Calculated properties

- NbW [Cmmm]: HSE06 DOS within ~0.2 eV of EF 0.615 states/eV per atom, Fermi-surface average of vF 7.768 10⁵ m/s
- Al₈Ga₂V [P1̄], (001) face, film 20.8 angstroms in thickness: MS-B86bl DOS within ~0.2 eV of EF 0.521 states/eV per atom
- Rh3Ga2Al2 [R-3m], (0001) surface, 20.2 Å film: HISS+SOC DOS within ~0.2 eV of EF 0.377 states/eV per atom
- Ba₈IrSr₆ [R3̄], (0001) face, film 14.1 angstroms in thickness: r²SCAN+D3(BJ)-ATM DOS within ~0.2 eV of EF 1.203 states/eV per atom
- Rh2NiAl3 [P4/mmm], (110) surface, 8.4 Å film: HISS DOS within ~0.2 eV of EF 0.297 states/eV per atom
- Au5Ag4Ge [P4/mmm], (101) surface, 11.4 Å film: HSE06 DOS within ~0.2 eV of EF 0.269 states/eV per atom
- Pt₃Zn₂, (0001)-oriented film, approximately 11 Å thick, {111} in cubic notation, with rhodium replacing the outermost platinum: LDA+SOC DOS within ~0.2 eV of EF 0.900 states/eV per atom
- Ir₆Ti₅Zn [Immm], (001) face, film 12.3 angstroms in thickness: r²SCAN DOS within ~0.2 eV of EF 0.737 states/eV per atom
- NaFeP [P4/nmm], (101) surface, 9.8 Å film: PBEsol DOS within ~0.2 eV of EF 0.604 states/eV per atom, electron spin polarization in an energy window around EF -14.95 %, largest on-site spin moment 1.466 μB
- AgAu₂Zn [R3̄m], (101̄0) face, film 8.4 angstroms in thickness: HISS (remark: doubtful: the cells may differ in a second way, such as a distortion that only some of them made, so their differences needn't come from the stated change) DOS within ~0.2 eV of EF 0.261 states/eV per atom
- Ni₂PdZn₃, (110)-oriented film, thickness ≈ 8 Å: HSE06 (remark: doubtful) DOS within ~0.2 eV of EF 0.351 states/eV per atom
- LaMg₅Sr₄ [P4/mmm], (110) face, film 11.5 angstroms in thickness: r²SCAN DOS within ~0.2 eV of EF 1.051 states/eV per atom
- AlZnZr₂ [I4/mmm]: r²SCAN+SOC DOS within ~0.2 eV of EF 0.722 states/eV per atom, Fermi-surface average of vF 3.931 10⁵ m/s
- Al₄Ta₂Zr [I4/mmm], (101) face, film 12.6 angstroms in thickness: LDA DOS within ~0.2 eV of EF 0.594 states/eV per atom
- Al₄GePt [P4/mmm], (101) face, film 13.8 angstroms in thickness: r²SCAN+SOC DOS within ~0.2 eV of EF 0.171 states/eV per atom
- Ru₂SiTi [Fm3̄m], (110) face, film 10.5 angstroms in thickness: HSE06 DOS within ~0.2 eV of EF 0.275 states/eV per atom
- RhTa [P4/mmm], (101) face, film 9.1 angstroms in thickness: HSE06 (remark: doubtful: the cells may differ in a second way, such as a distortion that only some of them made, so their differences needn't come from the stated change) DOS within ~0.2 eV of EF 0.617 states/eV per atom
- Ag₂Pt₃ [I4/mmm], (110) face, film 3.9 angstroms in thickness: HSE06 (remark: doubtful) DOS within ~0.2 eV of EF 0.547 states/eV per atom
- AgIn4 [I4/m], (110) surface, 4.9 Å film: optB88-vdW (remark: doubtful: the k-mesh, or the interpolation on it, may be too coarse) DOS within ~0.2 eV of EF 0.307 states/eV per atom
- hcp elemental ruthenium [P6₃/mmc], (101̄1) face, film 10.2 angstroms in thickness: r²SCAN+D3(BJ)-ATM DOS within ~0.2 eV of EF 1.016 states/eV per atom
- Hf2WGa2 [P4/mbm]: r²SCAN DOS within ~0.2 eV of EF 0.465 states/eV per atom
- MgScY₂, (110)-oriented film, t ≈ 7 Å, outermost Mg atoms replaced with Al: LDA DOS within ~0.2 eV of EF 1.555 states/eV per atom
- Al₂C₂V₃W [P3m1], (112̄0) face, film 7.3 angstroms in thickness: r²SCAN DOS within ~0.2 eV of EF 0.534 states/eV per atom
- Au₆BaSr₂, (101̄0)-oriented film, ~7 Å slab cut parallel to {11-20} of the hexagonal parent structure, with Cu occupying the outermost Au sites: HSE06 DOS within ~0.2 eV of EF 0.237 states/eV per atom